DFT (PBEsol) gives cubic perovskite TiSrO3 a density ρ of 5.166 g/cm³, a ⟨dNN⟩ of 2.108 Å, a lattice constant a of 3.893 Å and an average nearest-neighbor distance at the 12-coordinate Sr site of 2.752 Å. In experiments on TiSrO3 (Pm-3m), the density is 5.12 g/cm³ (perovskite, from unit-cell volume) and a = 3.905 Å (cubic perovskite, bulk). MACE-MPA-0 (machine-learned potential) predicts that AlGa2NP2 (P3m1) has a frequency of the lowest Γ-point optical mode (negative values denote imaginary frequencies) of 80.09 cm^-1. PET-OMAD-S (machine-learned potential) predicts that ScBiS3 (R3c) (pressurized to 0.5 GPa) has a cell volume per atom of 23.2 Å3/atom. PET-OMAD-S (machine-learned potential) gives Nb (Im-3m) a Hill-averaged shear modulus GH of 22.19 GPa, an aggregate Young's modulus Y (VRH) of 63.40 GPa, a single-crystal elastic constant C11 of 196.3 GPa, a single-crystal elastic constant C12 of 123.0 GPa and a single-crystal elastic constant C44 of 15.66 GPa. Measurements on Nb (Im-3m) find a shear modulus of 37.5 GPa (bcc, polycrystal, 298 K), a Young's modulus of 103 GPa, a C11 of 245 GPa (bcc), a C12 of 134 GPa (single crystal, 298 K, adiabatic) and a C44 of 29.3 GPa (single crystal, 298 K). DFT (PBE) predicts that Ga3PAs2 (P3m1) (shear strain of +1.5% between the [0001] and [1-100] directions) has an effective mass of electrons of 0.04 mₑ. DFT (r2SCAN) gives Cr2KRb3F12 (P-4m2) a theoretical Eg sampled on the k-grid (possibly larger than the full-zone gap, set to 0 when less than 0.1 eV) of 0.65 eV. GFN1-xTB (tight binding) gives SiGe (I-4m2) (pressurized to 2 GPa) a theoretical band-gap energy of 0.00 eV. In the lab, Si0.5Ge0.5 (alloy, amorphous) shows an optical gap of 1.45 eV (film, hydrogenated a-Si,Ge:H, about 50 at.% Ge, glow discharge, Tauc plot). SevenNet-0 (machine-learned potential) gives Pb2ScSbO6 (Fm-3m) a polycrystalline longitudinal elastic wave velocity vl of 5.466 km s⁻¹, a polycrystalline shear wave velocity of 3.007 km s⁻¹ and a θD from elastic constants of 416.9 K. DFT (r2SCAN) predicts that Al2RhRu3Ti2 (P4/mmm) (biaxially strained by -2% in the (001) plane) has a lattice constant a of 2.985 Å, a lattice constant c of 12.20 Å, a density ρ of 8.491 g/cm³, a ⟨dNN⟩ of 2.563 Å, a minimum distance from Al to its nearest neighbors of 2.552 Å and a longest Al bond length in the first coordination shell of 3.016 Å. DFT (r2SCAN) predicts that Ti2KCP (P4mm) (biaxially strained by -2.25% in the (110) plane) has a theoretical band-gap energy of 0.00 eV. DFT (PBE) predicts that Bi2Pt2ZrSr (R3m) has a theoretical band-gap energy of 0.00 eV. MACE-MPA-0 (machine-learned potential) gives Nb2TaCN2 (Imm2) (biaxially strained by -1.5% in the (001) plane) an energy relative to the unstrained structure of 7.178 meV atom⁻¹ and an average in-plane normal stress (+ tensile, − compressive) of -7.034 GPa. DFT (PBEsol) gives Zn4CdS5 (R3m) an effective mass of electrons of 0.16 mₑ. rev-vdW-DF2 predicts that Pt2SSe3 (P3m1) has a cell volume per atom of 19.9 Å3/atom. DFT (PBE) gives fcc Ca (Fm-3m) (pressurized to 2 GPa) a lattice constant a of 5.349 Å, a density ρ of 1.739 g/cm³, a ⟨dNN⟩ of 3.783 Å, a minimum distance from Ca to its nearest neighbors of 3.783 Å, a longest Ca bond length in the first coordination shell of 3.783 Å and a ΔV/V0 of -9.236 %. Experimentally, Ca (fcc, Fm-3m) at ambient pressure has a = 5.588 Å. Experimentally, Ca (α fcc, Fm-3m) at ambient pressure has a density of 1550 kg/m³ (298 K). DFT (PBE) predicts that β-LiAl (Fd-3m) has a cell volume per atom of 16.0 Å3/atom. DFT (PBE) predicts that SnTiCaSrO6 (I-4) has a cell volume per atom of 12.6 Å3/atom. PBE+U gives Co6Sm7Gd2 (R-3) a cell volume per atom of 23.3 Å3/atom. Stillinger-Weber (force field) predicts that Cd8Se5Te3 (P3m1) (biaxially strained by -3% in the (0001) plane) has a cell volume per atom of 28.7 Å3/atom. DFT (r2SCAN) gives Al3Sc4N7 (R-3m) ((0001) in-plane biaxial strain of +2%, no out-of-plane cell relaxation) a directional harmonic mean hole mass ⟨1/mh*⟩⁻¹ of 0.450 mₑ, an energy relative to the unstrained structure of 13.98 meV atom⁻¹ and an average in-plane normal stress (+ tensile, − compressive) of 11.04 GPa. WC gives NbRuBa2O6 (P4/mmm) (+3% [110] uniaxial strain) a magnetic moment of 0.10 Bohr magnetons per atom. DFT (PBE) predicts that NbHfCN (P-6m2) has a DOS within ~0.2 eV of EF of 0.383 states/eV per atom and a ⟨vF⟩ of 6.045 10⁵ m/s. rev-vdW-DF2 gives MoNb3Se8 (Pmm2) (biaxially strained by +3% in the (010) plane) (remark: doubtful) an energy relative to the unstrained structure of 19.04 meV atom⁻¹. DFT (r2SCAN) gives Nb5Ta3 (Pmmm) a density ρ of 11.60 g/cm³, a ⟨dNN⟩ of 2.846 Å, a lattice constant a of 3.307 Å, a lattice parameter b of 4.666 Å, a lattice constant c of 9.349 Å and an average nearest-neighbor distance at the 8-coordinate Nb site of 2.860 Å.